Calculated properties

| Formula | Symmetry | System | Method | Remark | Result |
|---|---|---|---|---|---|
| cyclo[C(CH₂CH₃)CH₂CH₂CH₂CH](ads) on Ir(211) | - | - | r²SCAN+rVV10//rev-vdW-DF2 | the same calculation in rev-vdW-DF2 missed its lab check on binding energies | free energy of adsorption with harmonic vibrational contributions at 200 °C and 10 Pa -1.44 eV; free energy of adsorption with harmonic vibrational contributions at 300 °C and 10 Pa -1.15 eV; free energy of adsorption with harmonic vibrational contributions at 400 °C and 10 Pa -0.87 eV |
| In-Ga-Zn oxide (amorphous, 4:1:1 metal atomic ratio) | - | O atom (neighbours In at 2.06 Å (which has 5 O), In at 2.12 Å (5 O), In at 2.14 Å (5 O); 2.24 Å from the defect) at an O vacancy (charge +2; the missing O was bonded to 4 In; nearest metals In at 2.3 Å, In at 2.3 Å, In at 2.5 Å, In at 2.6 Å and Ga at 3.7 Å), 1 eV broadening, energy scale calibrated to ZnO's measured peak | LAK with a full core hole on r²SCAN geometries | not checked against measurements; a learned potential made the glass | σ_peak (O K-edge absorption, 1st of 3 peaks) 1.08 Mb; O K-edge XAS peak cross-section (peak 2 of 3) 0.70 Mb; O K-edge XAS peak height (absolute cross section, 3rd of 3 peaks) 0.51 Mb |
| low-density a-InGaZnO₄ (ρ = 5.53 g/cm³) | - | Ga atom (bonded to 4 O at 1.79 to 1.90 Å), defect-free, quenched sample 8 | HSE06 on r²SCAN geometries | such values missed their lab check; a learned potential made the glass | ⁷¹Ga quadrupolar coupling constant C_Q -16.2 MHz |
| amorphous SiO2 with 4.1 OH per nm² | - | reaction O-H* + Si3H8 → O-SiH(SiH3)2* + H2, 1.45 nm² cell | ωB97M-V//r²SCAN+rVV10 | r2SCAN+rVV10 missed its lab check on barriers; one patch of a glass that a learned potential made; the slab has a lower form | Ea from the adsorbed state 1.95 eV; transition-state energy relative to the separated reactants 1.21 eV |
| bare TiN(100) surface | - | reaction [C2H3O2]* + MoCp2H2 → H* + [C2H3O2]MoH(C5H5)2* (MoCp2H2 = bis(cyclopentadienyl)dihydridomolybdenum) at a full inhibitor layer of acetic acid (bound by AcOH → C2H3O2* + ½ H2; 5.6 per nm²), less one molecule per cell,, 1.78 nm² cell, gas at 10 Pa | transition-state theory on optB88-vdW//r²SCAN+rVV10 | not checked against measurements; a spectator ligand has slipped on or left its metal; from a constrained structure, not a true saddle; the constraint may raise the top; with estimated vibrations | log kb (base 10, backward reaction, s⁻¹) at 250 °C 3.1 |
| SiI₄ on hydroxylated α-Al₂O₃(0001) with 15.3 bridging OH per nm² | - | coverage 0.73 per nm², intact | r²SCAN+rVV10 | - | O-H(surf)···I hydrogen bond length (shortest, H···I) 2.79 angstrom; maximum adsorption-induced I–Si bond length change 0.009 angstrom |
| gas-phase DEA reaction GeH₄ + e⁻ → GeH₃ + H⁻ | - | - | r²SCAN-D4//ωB97X-D3(BJ) | not checked against measurements | minimum energy thermochemically required for the reaction at 0 K 2.80 eV |
| hydroxylated m-ZrO₂(1̄11) slab with 4.5 bridge-bonded OH per nm² of surface | - | C atom (in C2F3O2; bonded to 2 O and C) of the adsorbed product of the step OH* + CF3COOH → O2CCF3* + H2O, coverage 0.75 per nm² | r²SCAN ΔSCF on r²SCAN+rVV10 geometries | not checked against measurements; the product may have lower forms; less sure, as electrons probably drifted into a level that the hole pulls down | chemical shift ΔEb of the carbon 1s binding energy relative to carbon bonded to 2 oxygen atoms and to carbon in CF₃COOH vapour -2.62 eV; ΔBE_final-state(C 1s) vs. C bonded to 2 O and C in CF₃COOH(g) -2.04 eV |
| BN | F-43m | O on N's site, in its lowest form at each charge | HSE | not checked against measurements | ΔE^f (q = +1, EF = Ev, hydrostatic, ΔV/V0 = -1.5%) 17 meV; ΔE^f (q = +1, EF = Ev, hydrostatic, ΔV/V0 = +1.5%) -17 meV; ΔEf at -2% biaxial strain in the (001) plane, lowest-energy defect orientation, q = +1, EF = E_VBM 133 meV; ΔEf at +2% biaxial strain in the (001) plane, lowest-energy defect orientation, q = +1, EF = E_VBM 140 meV; change in defect formation energy at -1% strain under uniaxial stress along [110] for charge state +1, most favorable orientation, Fermi level at the VBM 60 meV; change in defect formation energy at +1% strain under uniaxial stress along [110] for charge state +1, most favorable orientation, Fermi level at the VBM 36 meV |
| gas-phase dissociative ionization e⁻ + In(allyl)Me → InMe + allyl⁺ + 2 e⁻ | - | - | r²SCAN-D4//ωB97X-D3(BJ) | not checked against measurements | minimum energy thermochemically required for the reaction at 0 K 8.82 eV |
| In-Ga-O in the amorphous phase (In:Ga at. ratio 1:2) | - | O atom (bonded to 3 Ga; 3.01 Å from the defect) at an O vacancy holding two H (charge +2; as one H on metal and a hydroxyl; the missing O was bonded to 4 Ga; nearest metals Ga at 1.8 Å, Ga at 2.0 Å, Ga at 2.2 Å, Ga at 2.2 Å and Ga at 3.3 Å) | r²SCAN | such values missed their lab check; a learned potential made the glass | ¹⁷O QCC (C_Q) -6.02 MHz; EFG asymmetry parameter η 0.79 |
| surface reaction AlH(ads) → Al(ads) + H(ads) on Cu(111) | - | - | harmonic transition-state theory on RPBE//rev-vdW-DF2 | - | 200 °C forward rate constant, log10(k/s⁻¹) 5.7; 300 °C forward rate constant, log10(k/s⁻¹) 7.0; 400 °C forward rate constant, log10(k/s⁻¹) 7.9; base-10 logarithm of the per-site reverse rate constant in s⁻¹ at 300 °C and unit coverages 10.8 |
| AlN(0001) fully covered by NH₂ and NH₃ in a 3:1 ratio, one per top Al site | - | reaction N-H* + Hf(OiPr)4 → N-Hf(OiPr)3* + iPrOH (Hf(OiPr)4 = tetraisopropoxohafnium), 1.00 nm² cell | HSE06-D3(BJ)//r²SCAN+rVV10 | not checked against measurements; the polar slab has an unscreened field | energy change of reaction from isolated reactants to adsorbed products -1.73 eV; ΔE, separated reactants → separated products -1.34 eV; desorption energy of the gaseous by-product 0.40 eV |
| (CH₃)₃CNH₂* → (CH₃)₃CNH* + H* on Mo(321) | - | - | RPBE//rev-vdW-DF2 | not checked against measurements | ΔrE for separately adsorbed species -1.19 eV |
| Heusler LiNi₂Sn | - | - | GGA-PBEsol | not checked against measurements; the lattice has imaginary phonons at 295 K in one or more functionals | specific Sharvin conductance, (001) plane 1.02 ×10¹⁵ S/m²; specific Sharvin conductance, (110) plane 1.04 ×10¹⁵ S/m²; specific Sharvin conductance, (111) plane 1.06 ×10¹⁵ S/m²; ballistic conductance per area, mean over all planes 1.04 ×10¹⁵ S/m² |
| reaction SnH₂Br(g) + e⁻ → SnHBr⁺(g) + H(g) + 2e⁻ | - | - | PBE0-D3(BJ)//ωB97X-D3(BJ) | not checked against measurements | minimum energy thermochemically required for the reaction at 0 K 10.42 eV |
| AlMe3 adsorbed on bare Si(111), with adatoms and rest atoms (2×2) | - | coverage 0.65 per nm², intact | ωB97M-V//r²SCAN+rVV10 | the same calculation in r2SCAN+rVV10 missed its lab check; counts from the monomer, though the vapour can be largely dimers; at best metastable, as a reacted form is lower in r2SCAN+rVV10 | E_ads (negative for stable adsorption) -1.16 eV |
| cymene adsorbed on Ru(10-11) | - | cymene: p-cymene | detailed balance with unit sticking on rev-vdW-DF2 | this method missed its lab check on binding energies | log10 k_des (s⁻¹) at 200 °C -12.6; log10 k_des (s⁻¹) at 300 °C -7.1; log10 k_des (s⁻¹) at 400 °C -3.2 |
| step TiF₄* + Al* → TiF₃* + AlF* on Al₃Ti(110) with Al termination | - | - | harmonic transition-state theory on rev-vdW-DF2 | this method missed its lab check on barriers; the saddle is only one stage's, and another may be higher; DFT didn't follow the whole path | log10 of the forward rate constant in site⁻¹ s⁻¹ at 200 °C and unit coverages 3.5; log10 of the forward rate constant in site⁻¹ s⁻¹ at 300 °C and unit coverages 5.2; log10 of the forward rate constant in site⁻¹ s⁻¹ at 400 °C and unit coverages 6.3; base-10 logarithm of the per-site reverse rate constant in s⁻¹ at 300 °C and unit coverages 8.5 |
| reaction MnOCl(g) + e⁻ → MnCl⁺(g) + O(g) + 2e⁻ | - | - | ωB97M-V//ωB97X-D3(BJ) | not checked against measurements; spin-contaminated | minimum energy thermochemically required for the reaction at 0 K 11.80 eV |
| the gas-phase dissociative electron attachment e⁻ + CF3C≡CH → CF3⁻ + C2H | - | parent molecule: 3,3,3-trifluoropropyne | CCSD(T)//ωB97X-D3(BJ) | not checked against measurements | minimum energy thermochemically required for the reaction at 0 K 3.59 eV |
| gas-phase dissociative ionization e⁻ + Ti(CF3)(OMe)3 → Ti(OMe)3⁺ + CF3 + 2 e⁻ | - | - | B2GP-PLYP-D3(BJ)//ωB97X-D3(BJ) | not checked against measurements | minimum energy thermochemically required for the reaction at 0 K 9.13 eV |
| wurtzite GaN | P6₃mc, #186 | Ga_N defect, charge +2, spin 1, about C3v symmetry, nucleus: Ga with 4 Ga at 2.37 to 2.59 Å, part of the defect and with the most spin | DD-PBE0 on HSE06 geometries | - | CQ(⁶⁹Ga) 96.2 MHz; atomic spin population (Voronoi partitioning) 0.735 electrons |
| o-HfO₂ | Pca2₁, #29 | N_O defect, charge +2, spin 1/2, on the O site with 3 Hf at a mean 2.10 Å, about C1 symmetry, nucleus: N with 1 O at 1.39 Å and 2 Hf at 2.10 to 2.20 Å, part of the defect and with the most spin | DD-PBE0 on HSE06 geometries | the electron may be partly the host's own | ¹⁴N Fermi contact hyperfine constant 27.6 MHz; b(¹⁴N) in A∥ = a + 2b 39.1 MHz; CQ(¹⁴N) -7.09 MHz; atomic spin population (Voronoi partitioning) 0.753 electrons |